Computed values

GFN1-xTB (tight binding) run on Al3 In1 P4 (Pmm2, orthorhombic) finished: volume = 23 Å³ per atom
PET-OMat-S (machine-learned potential) run on Al3 Co2 Ni1 (P4/mmm, tetragonal) finished: volume = 12 Å³ per atom
HSEsol run on Au1 Cu1 Mn1 Pt1 (Pmmm, orthorhombic) finished: volume = 15 Å³ per atom
PET-OMat-S (machine-learned potential) run on Pt1 Rb2 Se2 (Immm, orthorhombic) finished: volume = 31 Å³ per atom
r2SCAN meta-GGA run on ZrTiV4Mo6 (C2/m) finished: volume = 15 Å³ per atom
DFT (PBEsol) run on Cu2 Hg1 Pb1 Se2 Te2 (Fmm2, orthorhombic) finished: volume = 28 Å³ per atom
r2SCAN meta-GGA run on Hg1 Mg1 S2 (R-3m, rhombohedral), +1% (0001) biaxial strain finished: volume = 25 Å³ per atom
r²SCAN+rVV10+SOC run on Al1 Hg2 K1 S4 (I222, orthorhombic), pressure: 1.5 GPa finished: volume = 24 Å³ per atom
r2SCAN meta-GGA run on Pb2CaMoO6 (C2/m) finished: volume = 14 Å³ per atom
r2SCAN meta-GGA run on Ba2 H4 Pt1 (I4/mmm, tetragonal) finished: volume = 17 Å³ per atom
HISS run on Co1 Fe2 Ge1 (P4/mmm, tetragonal), -1% (100) biaxial strain finished: volume = 13 Å³ per atom
DFT (PBEsol) run on Al2 Ga1 P3 (C2221, orthorhombic) finished: volume = 20 Å³ per atom
r2SCAN meta-GGA run on CGe2Si5 (R3m) finished: volume = 18 Å³ per atom
DFT (PBEsol) run on Ru5 Ti2 W1 (Fmm2, orthorhombic) finished: volume = 14 Å³ per atom
GFN1-xTB (tight binding) run on Al3 As1 P2 (I-4m2, tetragonal), -0.5% (110) biaxial strain finished: volume = 21 Å³ per atom
r²SCAN0+SOC run on Au1 In2 Lu1 O6 (P-1, triclinic) finished: volume = 12 Å³ per atom